Nd₃AgSiS₇ (101̄0) in P6₃
functional: r2SCAN+rVV10
surface energy: 0.8 J/m2

Ti4GaN2 in P63/mmc, (20-23) surface
functional: DFT (r2SCAN)
surface energy: 2.1 J/m2

BaSr₇Al₁₂O₂₄Se₂ (101̄0) in R3m
functional: DFT (r2SCAN)
surface energy: 1.3 J/m2

S₈O (101) in Pca2₁
functional: r2SCAN+rVV10
surface energy: 0.2 J/m2

UTaC2 in R-3m, (10-14) surface
functional: DFT (PBEsol)
surface energy: 2.0 J/m2

TaPd (001) in P4/nmm
functional: DFT (PBEsol)
surface energy: 2.1 J/m2

CuCd₂GaSe₄ (001) in I4̄2m
functional: r2SCAN+rVV10
surface energy: 0.7 J/m2

In4GeS4 in Pa-3, (111) surface
functional: DFT (r2SCAN)
remark: may be polar
surface energy: 0.7 J/m2

Cr₂Mn₃Ga (103) in P4/mmm
functional: DFT (r2SCAN)
surface energy: 1.4 J/m2

Sc₃Se₂S (010) in Immm
functional: DFT (r2SCAN)
surface energy: 0.5 J/m2

Ag2HfBr6 in R-3, (20-25) surface
functional: r2SCAN+D4
surface energy: 0.2 J/m2

ZnAl₂S₄ (100) in I4̄
functional: DFT (r2SCAN)
surface energy: 0.7 J/m2